Computed values

CaTiIr2Ge (space group I-4m2), neutral Ti-on-Ca antisite, 25-atom cell | HISS | mean density of states in a window of roughly ±0.4 eV centred on E<sub>F</sub> 0.435 states/eV per atom
AgAl<sub>6</sub>NiRu<sub>2</sub> (space group No. 38), Ni<sub>Ru</sub>[0] center (next to 9 Al, 1 Ni and 4 Ru), supercell of 30 atoms | r2SCAN | mean density of states in a window of roughly ±0.4 eV centred on E<sub>F</sub> 0.270 states/eV per atom
Heusler AlCu<sub>2</sub>Ti, Fe<sub>Ti</sub> center, 1 in every 8 substituted | r2SCAN | mean density of states in a window of roughly ±0.4 eV centred on E<sub>F</sub> 0.398 states/eV per atom | spin polarization ratio near the Fermi energy 0.96 % | net magnetic moment of the simulation cell (spin only) 4.623 μB | highest spin moment of any atom 3.136 μB
Co<sub>7</sub>Mn<sub>2</sub>Nb<sub>3</sub> (space group No. 12), Rh<sub>Co</sub> center (6-fold site), 1 in every 21 substituted | r2SCAN | mean density of states in a window of roughly ±0.4 eV centred on E<sub>F</sub> 0.982 states/eV per atom | spin polarization ratio near the Fermi energy -16.83 % | net magnetic moment of the simulation cell (spin only) 44.15 μB | highest spin moment of any atom 3.148 μB